Simulation summary

r2SCAN+rVV10 predicts that Y2CoIn8 (space group P4/mmm, tetragonal) has a density of states within about 0.4 eV of the Fermi level of 0.393 states/eV per atom.
WC gives Pt3PdSi2 (space group Amm2, orthorhombic) (biaxially strained by -1% in the (010) plane) a density of states within about 0.4 eV of the Fermi level of 0.181 states/eV per atom.
PW91 gives Ru2Al9 (space group P2_1/c, monoclinic) a density of states within about 0.4 eV of the Fermi level of 0.373 states/eV per atom.
PBEsol gives K4Ga4SSe7 (space group P3m1) (at 2 GPa) a density of states within about 0.4 eV of the Fermi level of 0.823 states/eV per atom.
PBE+D3(BJ) gives Zn2Cd3Sn3O8 (space group P4mm, tetragonal) (external pressure of 3 GPa) a density of states within about 0.4 eV of the Fermi level of 0.230 states/eV per atom.
PBE+D3(BJ) predicts that Hf2SSe2Te (space group Cm, monoclinic) (+2.4% uniaxial strain parallel to [001]) (remark: doubtful) has a density of states within about 0.4 eV of the Fermi level of 0.148 states/eV per atom.
PBE gives Ti3Mo3C2N4 (space group P-3m1) a density of states within about 0.4 eV of the Fermi level of 0.458 states/eV per atom.
PBEsol gives WTaCN (space group Pm, monoclinic) ((001) biaxial strain, ε∥ = +4.5%, ε⊥ = 0) a density of states within about 0.4 eV of the Fermi level of 0.347 states/eV per atom, an energy relative to the unstrained cell of 102.3 meV/atom and a mean in-plane stress, positive in tension of 30.93 GPa.
r2SCAN gives SnGeSi5C5 (space group Cm, monoclinic) (biaxially strained by +1% in the (001) plane) a density of states within about 0.4 eV of the Fermi level of 0.142 states/eV per atom, an energy relative to the unstrained cell of 2.000 meV/atom and a mean in-plane stress, positive in tension of 1.873 GPa.
LDA predicts that SnTe2 (space group Fd-3m, cubic) ((001) biaxial strain, ε∥ = +3%, ε⊥ = 0) has a density of states within about 0.4 eV of the Fermi level of 0.656 states/eV per atom and a mean in-plane stress, positive in tension of 1.660 GPa.
PBEsol predicts that HfNb3O8 (space group Immm, orthorhombic) (biaxially strained by -3% in the (001) plane) has a density of states within about 0.4 eV of the Fermi level of 0.458 states/eV per atom.
PBE gives CoNiO2 (space group P2/m, monoclinic) (remark: doubtful) a density of states within about 0.4 eV of the Fermi level of 0.832 states/eV per atom.
r2SCAN gives Ti3Mo3Al2C4 (space group P3m1, trigonal) (external pressure of 2.5 GPa) a density of states within about 0.4 eV of the Fermi level of 0.401 states/eV per atom.
PBEsol predicts that Ti12Cd2TlSn (space group P-6m2, hexagonal) (same cell size and shape as Ti12In2TlSn) has a density of states within about 0.4 eV of the Fermi level of 1.264 states/eV per atom.
rev-vdW-DF2 gives WMo2VS8 (space group Pmm2) a density of states within about 0.4 eV of the Fermi level of 0.240 states/eV per atom.
PBEsol predicts that Ti3Ta2Al11 (space group P4mm, tetragonal) (+2.4% uniaxial strain parallel to [100]) has a density of states within about 0.4 eV of the Fermi level of 0.420 states/eV per atom, an energy relative to the unstrained cell of 4.504 meV/atom and a uniaxial stress, positive in tension of 3.835 GPa.
LDA gives filled skutterudite LaFe4P12 (remark: doubtful) a density of states within about 0.4 eV of the Fermi level of 0.288 states/eV per atom.
r2SCAN gives Ta3AlC2 MAX phase (-0.75% uniaxial strain parallel to [0001]) a density of states within about 0.4 eV of the Fermi level of 0.178 states/eV per atom, an energy relative to the unstrained cell of 0.858 meV/atom and a uniaxial stress, positive in tension of -2.669 GPa.
LDA predicts that MnZn3 (space group P4/mmm, tetragonal) (biaxially strained by -0.8% in the (001) plane) has a density of states within about 0.4 eV of the Fermi level of 0.404 states/eV per atom, a largest spin moment on one atom of 2.842 μB, an energy relative to the unstrained cell of 0.826 meV/atom and a mean in-plane stress, positive in tension of -1.274 GPa. In experiments on unstrained MnZn3 (α), the ordered moment is 2.5 μB (for Mn, neutron diffraction).
vdW-DF-C09 gives TaNbW2Te8 (space group P-6m2, hexagonal) a density of states within about 0.4 eV of the Fermi level of 0.444 states/eV per atom.
r2SCAN predicts that VAsH (space group Immm, orthorhombic) (same cell size and shape as VAsF) has a density of states within about 0.4 eV of the Fermi level of 0.319 states/eV per atom, a spin polarisation near the Fermi level of 4.82 % and a largest spin moment on one atom of 1.674 μB.
PW91 predicts that CoCuTe4 (space group P21/c) (+3% biaxial strain in the (001) plane) has a density of states within about 0.4 eV of the Fermi level of 0.476 states/eV per atom, an energy relative to the unstrained cell of 15.57 meV/atom and a mean in-plane stress, positive in tension of 3.384 GPa.
LDA predicts that Co8Sb3As (space group P4mm, tetragonal) (non-spin-polarized) (remark: doubtful) has a density of states within about 0.4 eV of the Fermi level of 1.496 states/eV per atom.
r2SCAN gives CsGa7 (space group R-3m) (+2% uniaxial strain along [0001], other dimensions held) a density of states within about 0.4 eV of the Fermi level of 0.192 states/eV per atom, an energy relative to the unstrained cell of 1.980 meV/atom and a uniaxial stress, positive in tension of 1.673 GPa.
r2SCAN+D3(BJ) predicts that Sn4S3Se4Te (space group P3m1, trigonal) (+1.5% uniaxial strain parallel to [0001]) has a density of states within about 0.4 eV of the Fermi level of 0.115 states/eV per atom, an energy relative to the unstrained cell of 0.379 meV/atom and a uniaxial stress, positive in tension of 0.377 GPa.
r2SCAN+SOC predicts that HfZrMo4N6 (space group P312, trigonal) (biaxially strained by +0.5% in the (0001) plane) has a density of states within about 0.4 eV of the Fermi level of 0.302 states/eV per atom.
PBEsol gives HfTi3Si4 (space group P2_1/m, monoclinic) (-1.5% uniaxial strain parallel to [100]) a density of states within about 0.4 eV of the Fermi level of 0.388 states/eV per atom.
PBE+D3(BJ) gives W2Hf2S5Se3 (space group P3m1, trigonal) a density of states within about 0.4 eV of the Fermi level of 0.219 states/eV per atom.
PBE gives MoCrO4 (space group Cmm2, orthorhombic) (+2% uniaxial deformation along [100], cell otherwise fixed) a density of states within about 0.4 eV of the Fermi level of 0.283 states/eV per atom, a largest spin moment on one atom of 2.550 μB, an energy relative to the unstrained cell of 6.627 meV/atom and a uniaxial stress, positive in tension of 10.33 GPa.
PBE+D3(BJ) predicts that W3SnS6Se2 (space group Pm, monoclinic) (biaxially strained by +1% in the (001) plane) has a density of states within about 0.4 eV of the Fermi level of 0.185 states/eV per atom, an energy relative to the unstrained cell of 2.429 meV/atom and a mean in-plane stress, positive in tension of 2.100 GPa.
PBE gives Hf3Si4Ge7 (space group Cm, monoclinic) a density of states within about 0.4 eV of the Fermi level of 0.398 states/eV per atom.
PBEsol predicts that C14 Laves phase NbFe2 (remark: doubtful) has a density of states within about 0.4 eV of the Fermi level of 1.301 states/eV per atom, a spin polarisation near the Fermi level of 1.35 % and a largest spin moment on one atom of 0.967 μB.